DFT results

Formula & Space group & Method & Result \\
\hline
RbKAgSb & P21/m & r²SCAN & r²SCAN bandgap excluding SOC 1.41 eV \\
Mg$_{2}$Ir$_{3}$Si & Cmmm & r²SCAN & intensity reflection coefficient at 450 nm 46 %; intensity reflection coefficient at 550 nm 47 %; intensity reflection coefficient at 633 nm 49 %; intensity reflection coefficient at 650 nm 49 % \\
CaC$_{2}$S$_{2}$O$_{6}$F$_{6}$ & R$\bar{3}$ & HSE & calculated band-gap energy 8.56 eV \\
CaZn(SO4)2 & C2/m & r2SCAN shifted to the HSE06 gap & direct absorption edge (α = 1 μm⁻¹) 8.07 eV; calculated onset–gap separation (E$_{onset}$ − E$_{gap}$) 0.98 eV; direct absorption edge (α = 10 μm⁻¹) 8.49 eV; α$_{dir}$(589 nm) 0.00 per μm; η$_{max}$ of an ideal 0.5 μm thick solar cell (direct transitions only) 0.0 % \\
MnPt$_{2}$Al$_{4}$ & R$\bar{3}$m & r²SCAN & d(log moment)/d(log volume) 0.68; bulk modulus 150 GPa \\
ScZr$_{2}$Ti$_{3}$N$_{6}$ & C2/m & r²SCAN & nearest-neighbour Ti–N distance 2.13 Å; nearest-neighbour Sc–N distance 2.23 Å; nearest-neighbour Zr–N distance 2.23 Å \\
PdIn$_{10}$S$_{10}$ & Pbam & r2SCAN+SOC & VB spin splitting 0.00 meV; spin-splitting parameter α of the valence band 0.00 eV Å; energy separation of the spin-split conduction bands 0.00 meV; CB spin-splitting coefficient α 0.00 eV Å \\
CrFeNi & I4mm & r²SCAN & width of the hyperbolic region 0.00 eV; mean imaginary dielectric constant ε₂ due to interband transitions at wavelengths of 800 to 2500 nm 38 \\
CoNi$_{3}$ & R$\bar{3}$m & r²SCAN & bulk elastic modulus 223 GPa \\
Zr$_{3}$Al$_{3}$C & Fd$\bar{3}$m & r²SCAN & bulk elastic modulus 135 GPa \\
Ba$_{2}$PbB$_{2}$S$_{6}$ & C2/m & r2SCAN+rVV10 & energy offset between the first and second valence bands 0.82 eV \\
Fe$_{2}$Al & C2/m & r²SCAN & real relative permittivity (n² − k²) at 633 nm -4.1; Im(ε) at 633 nm 15 \\